PBE+D3(BJ) gives TaWMo2Se8 in P3m1 (-1% biaxial strain in the (0001) plane) a V/N of 19.8 Å3/atom.
PBEsol predicts that GeHfO8Si2 in I-4m2, #119 (+2% biaxial strain in the (110) plane) has an effective mass of electrons of 0.35 m₀.